Simulation summary

binary-encounter-Bethe (BEB) theory on G0W0 levels//ωB97X-D3(BJ) gives gaseous Ta(O)H (name: hydridooxotantalum) (remark: not checked against measurements; a ground state's spin is unsure) a total electron-impact ionization cross section at 8 eV of 0.0187 Å², a total electron-impact ionization cross section at 10 eV of 0.496 Å², a total electron-impact ionization cross section at 12 eV of 1.03 Å², a total electron-impact ionization cross section at 15 eV of 2.41 Å², a total electron-impact ionization cross section at 20 eV of 4.26 Å² and a total electron-impact ionization cross section at 30 eV of 6.31 Å².
PBEsol gives a (001) superlattice of rock-salt MgO and BeO (2 and 1 cation planes in turn, stress-free, space group Cm, pseudocubic axes a ≤ b, single domain at 0 K and fixed strain) (remark: not checked against measurements; the rock-salt cell is probably only metastable; functionals give different forms of the rock-salt cell; functionals disagree over twofold along one direction; functionals disagree on how polar it is; r2SCAN+rVV10 misses the rise in permittivity seen in real (Be,Mg)O films) a mean static permittivity of 8.77, a static permittivity normal to the layers of 9.18, a static permittivity along a of 8.55, a static permittivity along b of 8.55 and a static permittivity along c of 9.23.
HSE06 predicts that a Cd_{Be}-V_{Be} pair in bromellite (beryllium oxide) (in the lowest-energy configuration along its migration path) (remark: a rival form or path lies close; not checked against measurements) has a relaxation volume (charge -2, Fermi level at the valence band top) of 20.1 Å³ and a relaxation volume (charge -2, Fermi level at the conduction band bottom) of 4.1 Å³.
HSE06 predicts that N on O's site next to N on O's site in cubic Sc2O3 in Ia-3 (in its lowest form at each charge) (remark: not checked against measurements) has a relaxation volume (charge +3, Fermi level at the valence band top) of 12.0 Å³ and a relaxation volume (charge +3, Fermi level at the conduction band bottom) of 15.9 Å³.
binary-encounter-Bethe (BEB) theory on G0W0 levels//ωB97X-D3(BJ) gives gaseous OsF (name: osmium monofluoride) (remark: not checked against measurements) a total electron-impact ionization cross section at 10 eV of 0.413 Å², a total electron-impact ionization cross section at 12 eV of 1.22 Å², a total electron-impact ionization cross section at 15 eV of 2.38 Å², a total electron-impact ionization cross section at 20 eV of 4.13 Å², a total electron-impact ionization cross section at 30 eV of 6.25 Å² and a total electron-impact ionization cross section at 50 eV of 7.78 Å².
rev-vdW-DF2 gives the band of the N-H stretch of NH bonded to two Mo and N (one mode per cell) at the reacting site after the step N2H4 → NHNH2* + H* (N2H4 dissociates at a bond to H) on uncovered (110) face of molybdenum (1.1 nm² per periodic cell) (remark: not checked against measurements; the product may have lower forms) an infrared intensity (per cell, field normal to the surface) of 1.0 km/mol.
optB88-vdW//rev-vdW-DF2 gives HI on Si/Ti-terminated Ti₅Si₃(0001) (remark: the same calculation in rev-vdW-DF2 missed its lab check; the program warned about an electronic state; some starts fell apart, so it may be short-lived) an adsorption energy (negative if bound) of -0.83 eV.
HSE06 on r²SCAN geometries predicts that a Zn atom (neighbours O at 1.99, 2.00 and 2.00 Å; H at 1.74 Å; nearest metal Zn at 2.91 Å; 1.74 Å from the defect) at an O vacancy holding one H (charge +1; as H on metal; the missing O was bonded to 2 In and 2 Zn; nearest metals Zn at 1.9 Å, In at 2.1 Å, In at 2.2 Å, Zn at 2.7 Å and Zn at 3.4 Å) in amorphous In-Zn oxide (In:Zn = 1:2) (remark: such values missed their lab check; a learned potential made the glass; includes a lasting rearrangement of the glass) has a quadrupole coupling C_Q of ⁶⁷Zn of -15.7 MHz and a field-gradient asymmetry η of 0.75.
PBE0-D3(BJ) on r²SCAN+rVV10 geometries predicts that the reaction Ca-O + HF → Ca-F + H-O of one molecule with one Ca-O bond in CaMgSi₂O₆ (amorphous) (3-bond average, typical sites) (remark: the same calculation in r2SCAN+rVV10 missed its lab check on reaction energies; a learned potential made the glass; the search is unsure in glasses with a metal; many such bonds gave no path; at some sites the attacked bond doesn't fully break; at some sites it includes a lasting rearrangement of the glass) has a reaction energy (from the free gas and the empty glass, negative if favourable) of 0.00 eV.
rev-vdW-DF2 gives the band of the Ge-H stretch of GeH2 bonded to Ge (mixed with the antisymmetric Ge-H stretch of GeH2 bonded to two Ge; the higher in wavenumber of 2 such; one mode per cell) at the reacting site after the step Ge2H6(g) → Ge2H5* + H* (at the two atoms of one dimer (bare Si and bare Ge)) on clean Si(001)-2×1 (2.4 nm² cell) (remark: the product may have lower forms) a harmonic wavenumber of 2045 cm-1.
PBEsol predicts that monoclinic (P21/c) HfO2 with Mg on 3.12% of the cation sites, compensating vacancies on 1.56% of the O sites and uncompensated vacancies on 3.12% of the O sites (stress-free, one quasi-random Hf31MgO61 cell) (remark: not checked against measurements) has a mean static permittivity (at fixed strain) of 18.3, a mean optical permittivity of 5.31, a lowest principal static permittivity (at fixed strain) of 15.2, a middle principal static permittivity (at fixed strain) of 18.9 and a highest principal static permittivity (at fixed strain) of 20.7.
r²SCAN + T-matrix predicts that the point defect F_{N} in cubic boron nitride (defect charge of +2) (remark: not checked against measurements; the defect's scattering is probably a little low; a charged defect's resonance can depend on the cell's size) has a lowest resonant phonon-scattering frequency (sharp or broad, from the scattering phase shifts) of 6.7 THz.
DD-r²SCAN gives vanadium incorporated on the Si sublattice paired with the H interstitial in 4H-silicon carbide (at a cubic (k) Si lattice site, total spin moment 0 μB in the +2 charge state and 1 μB in the +1 charge state) (remark: such values missed their lab check) an emission width at 0 K (electron capture at charge +2) of 0.36 eV.
PBEsol ΔSCF on r²SCAN+rVV10 geometries predicts that a C atom (in CH3; bonded to 3 H, and to 3 W of the surface) of the adsorbed product of the step AlMe2(OiPr) → AlMe(OiPr)* + Me* on uncovered (110) face of tungsten (surface coverage 0.88 nm⁻²) (remark: not checked against measurements; the product may have lower forms) has a core-level C 1s binding-energy shift (relative to C bonded to 3 H and Al in gaseous AlMe2(OiPr), after adding the adsorbate-free surface's work function) of -0.17 eV.
DD-r²SCAN gives the point defect Ag_{Ge} in tetragonal germanium dioxide (overall spin moment 0 μB when the defect charge is +1, 1 μB when it is 0, metastable arrangement when it is +1) (remark: from an extrapolated curve; such barriers missed their lab check, and real ones can be far lower) a classical capture barrier from the configuration-coordinate curves (electron capture at charge +1) of 1.86 eV.
harmonic transition-state theory on r²SCAN+rVV10//rev-vdW-DF2 predicts that the reaction NiCl2* → NiCl* + Cl* on Ni/Si-terminated NiSi(111) precovered with 3.5 N(CH3)2 per nm² (1.16 nm² cell) (remark: the same calculation in rev-vdW-DF2 missed its lab check on clean surfaces' barriers; the layer rearranges into a higher form than its reference, and a lower one may exist) has a log10 of the backward rate constant in s⁻¹ (300 °C, per site at unit coverages) of 0.0 and a log10 of the reaction probability per collision from the gas (300 °C, if the layer doesn't block it) of 0.0.
LAK on r²SCAN geometries predicts that a Ga atom (neighbours O at 1.81, 1.85, 1.86 and 1.91 Å; nearest metal Zn at 2.77 Å; 4.57 Å from the defect) at an O vacancy holding one H (charge 0; as H on metal; the missing O was bonded to 2 Ga and 1 Zn; nearest metals Ga at 1.7 Å, Ga at 2.0 Å, Zn at 2.1 Å, Zn at 2.5 Å and Zn at 3.4 Å) in amorphous Ga-Zn oxide (Ga:Zn = 1:2) (remark: not checked against measurements; a learned potential made the glass; the isotropic part lacks core polarization; this form is never the stable one in HSE06) has an isotropic ⁶⁹Ga hyperfine coupling of 46.8 MHz, a principal ⁶⁹Ga hyperfine value (smallest in size) of 44.7 MHz, a principal ⁶⁹Ga hyperfine value (middle in size) of 45.1 MHz and a principal ⁶⁹Ga hyperfine value (largest in size) of 50.5 MHz.
r²SCAN on r²SCAN+rVV10 geometries gives a freestanding (111)-oriented ZrO₂ thin film 6 cation layers thick, cut from the ferroelectric orthorhombic Pca2_1 phase (polar direction c, 46 Å² surface cell with 1 H⁺ attached to the negative face and 1 OH⁻ to the positive face) (remark: not checked against measurements; sensitive to the arrangement of H) a vacuum level at the polarization's positive face minus that at its negative face of 0.45 eV.
r²SCAN predicts that P bound to the Ru vacancy in tetragonal RuO₂ (ruthenium dioxide) in P4₂/mnm (P coordinated by 6 O, vacancy formation energy included, P referenced to P2 gas and removed Ru to elemental Ru) (remark: not checked against measurements; run without spin, though r2SCAN would give the crystal moments) has a solution energy (without zero-point energy) of -2.78 eV and a solution energy (with zero-point energy) of -2.72 eV.
PBE0-D3(BJ)/SMD//B3LYP-D4 predicts that the aqueous cleavage of the Sc-O bond of ScCl2(H2O)-OSc(OH)2(H2O) (a cluster model of Sc2O3) by HF (3 further explicit waters, etchant at 1 mol/L, a path on which the metal first binds the new group) (remark: this method missed its lab check; the change with temperature is unreliable; the metal has fewer neighbors than in many solids, so may react far more easily than its film; the metal may hold too few waters; ωB97M-V's barriers on metals are below measured ones; forms with a further bridge, which can be much lower, were left out) has a log10 of the Eyring rate per bond in s⁻¹ (80 °C, 1 mol/L of etchant) of 5.6.
RPBE-D3//r²SCAN+rVV10 predicts that MoCl₅/bixbyite-In₂O₃(111) (clean surface) (coverage 0.56 per nm², reacted: split into MoOCl3 (with O from the surface, on In and O) and 2 × Cl (on In), 2 Mo-Cl bonds opened) (remark: not checked against measurements; other products may be lower) has a reactive adsorption energy from the gas (negative if exothermic) of -5.23 eV.
rev-vdW-DF2 gives the bond scission of adsorbed SiFCH₃ that gives CH₃* and SiF* on the Si-terminated (110) surface of Mo₅Si₃ (remark: not checked against measurements) a reaction energy (each species adsorbed separately) of 0.34 eV.
r²SCAN-D4/SMD//B3LYP-D4 with 12 explicit outer waters gives the formation of [Pt(C₂H₄NO₂)₂] and 2 H₂O from [Pt(C₂H₄NO₂)(H₂O)₂]⁺ and C₂H₄NO₂⁻ in aqueous solution (ligand, in any protonation state: glycinate) (remark: the same calculation in ωB97M-V/SMD missed its lab check; the method's mean absolute error on like measurements is 2.9 log units) a log10 of the binding constant at 25 °C of 13.2.
PBEsol ΔSCF on HSE06 geometries predicts that an O atom (bonded to 2 Al at 1.83 to 1.89 Å and 1 Ga at 1.91 Å; 2.5 Å from the defect's centre; 1.0 Å into the amorphous Al2O3 from the interface at the Ga face (0001) of Al0.25Ga0.75N) at an O vacancy (charge 0; 3.0 Å into the amorphous Al2O3 from the interface at the Ga face (0001) of Al0.25Ga0.75N) in a stack of Al₂O₃/Al₀.₂₅Ga₀.₇₅N(0001) (remark: atoms' shifts narrowly missed their lab check; one small model of the interface; the glass has partly ordered) has a core-level O 1s binding-energy shift (relative to the same atom without the defect) of -0.23 eV, an initial-state part of the O 1s shift (relative to the same atom without the defect) of 0.09 eV and a final-state (screening) part of the O 1s shift (relative to the same atom without the defect) of -0.32 eV.